Simulation summary

HfO<sub>4</sub>Si (I4<sub>1</sub>/amd), P replacing Si adjacent to P replacing Si, charge 0, C1 symmetry; HSE06 at r²SCAN's lattice (remark: the structure may be metastable in r2SCAN); mean distance from P to 4 O neighbours (for the defect's P with the shorter distance to its nearest O) 1.538 Å; mean distance from P to 3 O neighbours (for the defect's P with the longer distance to its nearest O) 1.580 Å